Simulation summary

Within transition-state theory on rev-vdW-DF2//r2SCAN+rVV10, the reaction Ru(chd)(CO)3 → C9H7O3Ru* + H* (by C-H scission, on the surface's metal atoms; Ru(chd)(CO)3 = tricarbonyl(1,3-cyclohexadiene)ruthenium) at a full inhibitor layer of bis(dimethylamino)dimethylsilane (bound by SiMe2(NMe2)2 → SiC4H12N* + C2H6N*; 1.1 per nm²), less one molecule per cell, on clean TiN(100) surface (1.78 nm² periodic slab, gas held at 10 Pa) (remark: not checked against measurements; no saddle was found; the products lie above the transition state; with estimated vibrations) is found to have a log10 of the reaction probability at 250 °C of -4.7.